1. CaAu4Ag2 [I4/mmm]: r²SCAN-L (remark: doubtful: it includes the strain energy of another functional's geometry) ΔHf -0.4 eV atom⁻¹
2. LaYAsSb [R3m]: r²SCAN+SOC (remark: doubtful: it includes the strain energy of another functional's geometry) ΔHf -1.6 eV atom⁻¹
3. Hf2ZrPd4As4 [I-42m]: r²SCAN+rVV10 ΔHf -0.8 eV atom⁻¹
4. Cs2KI3 [P-3m1]: DFT (PBEsol) ΔHf -1.7 eV atom⁻¹
5. Ca2C3 [Pnnm]: r2SCAN meta-GGA ΔHf -0.3 eV atom⁻¹
6. HfSn3S4Se4 [Cm], nanosheet, 1-layer-thick film: TM (remark: doubtful: it includes the strain energy of another functional's geometry) ΔHf -0.7 eV atom⁻¹
7. Mg3Cd2BeS3Te3 [Cm]: rSCAN (remark: doubtful: it includes the strain energy of another functional's geometry) ΔHf -1.0 eV atom⁻¹
8. LuZnSn2 [P4/nmm]: r2SCAN meta-GGA ΔHf -0.4 eV atom⁻¹
9. In3Al2SbAs4 [Cm]: DFT (PBEsol) ΔHf -0.2 eV atom⁻¹
10. Ba4PtP [C2/c]: r²SCAN+SOC (remark: doubtful: it includes the strain energy of another functional's geometry) ΔHf -0.8 eV atom⁻¹
11. GaVO4 [Cmcm]: HSE06 hybrid DFT ΔHf -2.2 eV atom⁻¹
12. CdSnBi2 [I-42d]: r2SCAN meta-GGA ΔHf 0.0 eV atom⁻¹